Simulation summary

- Ag₃SbS₂Se₂ (space group C2): r2SCAN+D4 (remark: doubtful: the gap is so narrow that the bands may be inverted) effective mass of electrons 0.06 mₑ
- In2Ga3P4Sb (space group Cm): LDA effective mass of electrons 0.05 mₑ
- ScAl₄As₅ (space group I4̄): PBEsol effective mass of electrons 0.58 mₑ
- Ga₄Te₃Se₃ (space group P1): PBEsol effective mass of electrons 0.18 mₑ
- RbCsSc2Te4 (space group P-6m2): rSCAN effective mass of electrons 0.63 mₑ
- GaGeO₃ (space group P3̄1m): PBEsol effective mass of electrons 0.26 mₑ
- Li₂RhO₂F (space group P3̄m1): r2SCAN+D3(BJ) effective mass of electrons 1.35 mₑ
- Pb2SrS3 (space group P-3m1): LDA effective mass of electrons 0.22 mₑ
- Li₃BaSr₂P₃ (space group R32): PBEsol effective mass of electrons 0.17 mₑ
- Rb₂LiAlF₆ (space group P3̄m1): MS2 effective mass of electrons 0.54 mₑ
- K₂CaSn₂S₄ (space group C2/m): WC effective mass of electrons 0.42 mₑ
- CdZn₃Te₂Se₂ (space group Pmm2): LDA effective mass of electrons 0.07 mₑ